amorphous HfO₂ film surface with an areal OH density of 6.7/nm², reaction HfCl4 → HfCl3* + Cl* at a full inhibitor layer of ethanol (bound by EtOH + OH* → C2H5O* + H2O; 5.9 per nm²), less one molecule per cell,, 1.19 nm² of surface per supercell by HSE06-D3(BJ)//r²SCAN+rVV10 (remark: not checked against measurements; one patch of a glass that a learned potential made) → reaction energy (from the separated reactants to the adsorbed products) -1.21 eV
the reaction Hdmap* → dmap* + H* on Si-terminated NiSi2(111), Hdmap: 1-dimethylamino-2-propanol, dmap: 1-dimethylamino-2-propoxide by rev-vdW-DF2 (remark: not checked against measurements) → reaction energy (each species adsorbed separately) -1.11 eV
reaction IrO(hfac)* → Ir(hfac)* + O* on Ir(211), hfac: hexafluoroacetylacetonate by rev-vdW-DF2 (remark: this method puts whole depositions too far uphill) → reaction energy (each species adsorbed separately) -0.66 eV
Ru(0001) (clean surface), reaction HfCp(NMe2)3 → C11H22HfN3* + H* (by C-H scission; HfCp(NMe2)3 = (cyclopentadienyl)tris(dimethylamido)hafnium) at a full inhibitor layer of HCOOH (bound by HCOOH → CHO2* + ½ H2; 7.6 per nm²), less one molecule per cell,, 1.57 nm² of surface per supercell by r²SCAN+rVV10 (remark: not checked against measurements; a product has no bond to the surface, and might desorb; the inhibitors move aside, over an unknown barrier) → reaction energy (from the separated reactants to the adsorbed products) -0.22 eV
*HCOOH → *CHOH + *O on CO*-precovered Rh(111), 9.9 CO* nm⁻², slab area 1.01 × 10⁻¹⁴ cm² per cell by rev-vdW-DF2 (remark: not checked against measurements) → reaction energy (each species adsorbed separately) 1.08 eV
SiI₂CH₂CHCH₂* → CH₂CHCH₂* + SiI₂* on Ni/Si-terminated NiSi(111) by r²SCAN+rVV10//rev-vdW-DF2 (remark: not checked against measurements; the surface itself rearranges; a bond is so stretched that an adsorbate may be little more than its pieces) → reaction energy (each species adsorbed separately) -0.71 eV
*CHOH → *HCO + *H on the Al/Rh-terminated RhAl(110) facet by optB88-vdW//rev-vdW-DF2 (remark: not checked against measurements) → reaction energy (each species adsorbed separately) -0.76 eV
reaction Si(CH3)2(N(C(CH3)(NCH(CH3)2))(CH(CH3)2))* → iPr-amd* + Si(CH3)2* on Cu(111), iPr-amd: N,N'-diisopropylacetamidinate by r²SCAN+rVV10//rev-vdW-DF2 (remark: not checked against measurements) → reaction energy (each species adsorbed separately) 0.28 eV
reaction CH3C* → CH3* + C* on Si-terminated hexagonal MoSi2(10-11) by optB88-vdW//rev-vdW-DF2 (remark: not checked against measurements) → reaction energy (each species adsorbed separately) -0.08 eV
organosilicate glass (SiCOH) with CH2 as a quarter of its bridges (modelled as Si32C16O48H32), reaction Si-C + H2O → Si-OH + H-C of one molecule with one Si-C bond, lowest found in a search over such bonds by PBE0-D3(BJ) on r²SCAN+rVV10 geometries (remark: the same calculation in r2SCAN+rVV10 missed its lab check on reaction energies; the glass is a bond-switching model) → reaction energy (from the free gas and the empty glass, negative if favourable) -1.15 eV
dissociation step acacH(ad) → acac(ad) + H(ad) on the Co(0001) facet, Hacac: acetylacetone (enol), acac: acetylacetonate by rev-vdW-DF2 (remark: not checked against measurements) → reaction energy (each species adsorbed separately) -0.69 eV
amorphous SiCN:H with a hydrogen content of 39 at.% (simulation cell Si₃₆N₂₂C₂₈H₅₄), reaction Si-CH3 + NH3 → Si-NH2 + CH4 of one molecule with one Si-CH3 bond, representative scissile bond of 1.87 Å, attacked Si center bearing 2 N and 2 C, departing C bearing 3 H and 1 Si, angled 110°, 111° and 113° from that bond by rev-vdW-DF2 on r²SCAN+rVV10 geometries (remark: the same calculation in r2SCAN+rVV10 missed its lab check on reaction energies; the glass is a bond-switching model) → reaction energy (from the free gas and the empty glass, with the by-product removed to the gas, negative if favourable) -0.70 eV
P-doped silica glass (PSG, atomic P/Si = 1/8, Si₃₂P₄O₇₄ supercell), reaction P-O + HF → P-F + H-O of one molecule with one P-O bond, average of 3 typical bonds by r²SCAN on r²SCAN+rVV10 geometries (remark: the same calculation in r2SCAN+rVV10 missed its lab check on reaction energies; the glass is a bond-switching model) → reaction energy (from the free gas and the empty glass, negative if favourable) -0.01 eV
reaction Cu(Me-amd)* → Cu* + Me-amd* on Al-terminated θ-CuAl2(001), Me-amd: N,N'-dimethylacetamidinate by r²SCAN+rVV10//rev-vdW-DF2 (remark: this method puts whole depositions too far uphill; the surface itself rearranges) → reaction energy (each species adsorbed separately) -0.39 eV
the reaction MoCl5* + Si* → MoCl4* + SiCl* on Mo(111) by rev-vdW-DF2 (remark: this method puts whole depositions too far uphill) → reaction energy (each species adsorbed separately) 0.66 eV
dried non-crystalline SiO₂ featuring exposed, strained Si sites and free OH groups at an areal density of 1.4 nm⁻², reaction PH3 → PH2* + H* (opening one of the surface's Si-O bonds), 1.45 nm² of surface per supercell by rev-vdW-DF2//r²SCAN+rVV10 (remark: not checked against measurements; one patch of a glass that a learned potential made; the slab has a lower form) → reaction energy (from the separated reactants to the adsorbed products, with the surface annealed) -0.61 eV
surface reaction TiHCl₃(ads) + H(ads) → TiCl₃(ads) + H₂(ads) on γ-TiAl(110), Al-terminated by rev-vdW-DF2 (remark: this method puts whole depositions too far uphill) → reaction energy (each species adsorbed separately) 1.08 eV
the reaction HCO* → CO* + H* on Al/Sc-terminated Al3Sc(111) by r²SCAN+rVV10//rev-vdW-DF2 (remark: not checked against measurements) → reaction energy (each species adsorbed separately) 0.29 eV
reaction SiF* + H* → HF* + Si* on Si/Ti-terminated Ti5Si3(0001) by r²SCAN+rVV10//rev-vdW-DF2 (remark: not checked against measurements; run without spin, with rev-vdW-DF2's change with spin added; the program warned about an electronic state) → reaction energy (each species adsorbed separately) 2.27 eV
otherwise clean Ge₀.₈₇₅Sn₀.₁₂₅(001)-(2×1) coherently strained to Ge (−1.9% strain), reaction H* + H* → H2(g) (recombinative desorption) at neighbouring atoms of two dimers in one row (Ge-H and Ge-H), slab model with a 2.56 nm² lateral cell by rev-vdW-DF2//r²SCAN+rVV10 (remark: not checked against measurements; a state with two lone dangling bonds may have a lower, spin-polarized form; one random arrangement of the alloy) → reaction energy (to the separated products) 0.68 eV, reaction energy (to the adsorbed products, before desorption) 0.62 eV, desorption energy of the gaseous product 0.06 eV
dissociation step *CCCC → *CCC + *C on the (110) facet of IrAl terminated by both Al and Ir by RPBE//rev-vdW-DF2 (remark: not checked against measurements) → reaction energy (each species adsorbed separately) 0.88 eV
reaction SiH3OC(CH3)(CHC(CH3)(O))* → SiH2OC(CH3)(CHC(CH3)(O))* + H* on Sc/Si-terminated ScSi(010) (axes c < a < b) by r²SCAN+rVV10//rev-vdW-DF2 (remark: not checked against measurements; the program warned about an electronic state; a lower, chelated state may have been missed) → reaction energy (each species adsorbed separately) -0.13 eV
hydroxylated monoclinic ZrO2(-111), with 4.5 bridging OH per nm², reaction MoCl5 → MoCl4* + Cl* at a full inhibitor layer of trimethoxy(propyl)silane (bound by Si(nPr)(OMe)3 + H* → SiC5H13O2* + CH4O; 2.3 per nm²), 1.33 nm² cell by optB88-vdW//r²SCAN+rVV10 (remark: not checked against measurements; a surface atom is drawn up, over an unknown barrier; other bonds change too) → reaction energy (from the separated reactants to the adsorbed products) -0.20 eV
reaction between adsorbed Al(N(CH₃)₂)2 and adsorbed TiI₄ yielding Al(N(CH₃)₂)2I and TiI₃ adsorbates on aluminum-terminated Al₃Ti(110) by optB88-vdW//rev-vdW-DF2 (remark: this method puts whole depositions too far uphill) → reaction energy (each species adsorbed separately) -0.27 eV